DFT results

Formula; Symmetry; System; Method; Remark; Result
CuAu-ordered GaInSb2; -; neutral vacant In site, 32-atom simulation cell; HSE03; -; "calculated energy gap between occupied and unoccupied states 0.000 eV; M_tot per cell 3 μ_B; maximum site-projected spin moment 0.195 μ_B"
ZnMgSi2N4; P21; C incorporated on the N sublattice (site 4 of 4), with 6.25% carbon; PBE0@PBE; -; "calculated energy gap between occupied and unoccupied states 2.563 eV; M_tot per cell 1 μ_B; maximum site-projected spin moment 0.201 μ_B"
In3BAs4; Pm; Fe incorporated on the In sublattice (site 2 of 3), with 16.7% iron; DFT-PBE; doubtful: the moment doesn't fit the electron count, so bands are partly filled on this k-mesh; calculated energy gap between occupied and unoccupied states 0.000 eV
GaInSeTe; P3m1; neutral antisite Se on the Te sublattice (next to 3 Ga), 32-atom simulation cell; PBE+D4; -; calculated energy gap between occupied and unoccupied states 0.177 eV
Se; P3121; neutral Se vacancy, 27-atom cell; DFT (LDA); -; calculated energy gap between occupied and unoccupied states 0.000 eV
SnZrS4; P3m1; Sb incorporated on the S sublattice (site 3 of 4), with 25% antimony; DFT (LDA); -; calculated energy gap between occupied and unoccupied states 0.000 eV
Ta2Se5; Pbam; neutral vacant Se site (site 1 of 3), 28-atom simulation cell; revTPSS; -; calculated energy gap between occupied and unoccupied states 0.000 eV
AlGa5As6; R3; neutral antisite Al on the As sublattice (site 4 of 4), 24-atom simulation cell; DFT-PBEsol; -; calculated energy gap between occupied and unoccupied states 0.000 eV
WS2; -; neutral W vacancy in a sheet, 36-atom cell; HSE06@PBE; -; calculated energy gap between occupied and unoccupied states 0.978 eV
SiGe; Amm2; Al incorporated on the Si sublattice (next to 4 Ge), biaxially strained by -1.2% in the (100) plane ({110} in cubic notation), 6.25% replaced by aluminum; GFN1-xTB (tight binding); -; calculated energy gap between occupied and unoccupied states 0.000 eV
SnPb2ZnO5; P3m1; N incorporated on the O sublattice (site 2 of 5), 1 out of 20; rev-vdW-DF2; doubtful: the moment doesn't fit the electron count, so bands are partly filled on this k-mesh; calculated energy gap between occupied and unoccupied states 0.000 eV
Sn3Si; P-4m2; -; rev-vdW-DF2; -; calculated energy gap between occupied and unoccupied states 0.000 eV
AlGa3In2Sb6; P3m1; neutral vacant In site (site 1 of 2), 36-atom simulation cell; DFT-r2SCAN; doubtful: the moment doesn't fit the electron count, so bands are partly filled on this k-mesh; calculated energy gap between occupied and unoccupied states 0.000 eV
In4Al2P3Sb3; P3m1; Zn substituting for Al (next to 4 Sb), 1 in 6; PBE+D3; -; calculated energy gap between occupied and unoccupied states 0.000 eV
K2MgH4; I4/mmm; O substituting for H (2-fold site), under +3.6% of biaxial strain in the (001) plane, 12.5% O; PBE0; -; "calculated energy gap between occupied and unoccupied states 0.000 eV; M_tot per cell 1 μ_B; maximum site-projected spin moment 0.133 μ_B"
MoSTe; P3m1; N incorporated on the S sublattice (site 4 of 4), with 25% nitrogen; PBE0; -; calculated energy gap between occupied and unoccupied states 0.000 eV